Calculations on monoclinic FeMoO3 [C2/m] with r2SCAN+U yield a site magnetic moment (max.) of 3.71 μ_B, a magnetic polarization J of 0.38 T and an energy of the lowest non-ferromagnetic order relative to the ferromagnetic state of -223 meV per magnetic atom. Calculations on BiNiO$_{2}$F [Cm] with r2SCAN+rVV10 yield a site magnetic moment (max.) of 1.60 μ_B, a magnetic polarization J of 0.00 T and an energy of the lowest non-ferromagnetic order relative to the ferromagnetic state of -95 meV per magnetic atom.